Computed values

RPBE//r2SCAN+rVV10 run on initially bare Ge(100), with buckled dimers (p(2×2)), after adsorbing 6.3 I per nm², 1.28 nm² cell (remark: r2SCAN+rVV10 missed its lab check on level shifts) finished: shift of the vacuum level from the unmodified surface, relative to the potential deep in the slab = 0.65 eV
HSE06//r2SCAN+rVV10 run on HBr-covered 4H-SiC(11-20) (3.7 HBr per nm², starting from the bare surface), A = 1.07 nm² per surface cell (remark: r2SCAN+rVV10 missed its lab check on level shifts) finished: shift of the vacuum level from the unmodified surface, relative to the potential deep in the slab = 0.34 eV
r2SCAN+rVV10 run on restructured bare (001) surface of monoclinic ZrO2 following uptake of 11.2 HCl per nm², A = 1.07 nm² per surface cell (remark: a rebuilt layer, which a real surface needn't reach) finished: shift of the vacuum level from the unmodified surface, relative to the potential deep in the slab = 1.18 eV
rev-vdW-DF2//r2SCAN+rVV10 run on initially clean InP(110) after adsorption of 1.4 I atoms per nm², A = 1.47 nm² per surface cell (remark: r2SCAN+rVV10 missed its lab check on level shifts) finished: shift of the vacuum level from the unmodified surface, relative to the potential deep in the slab = 0.30 eV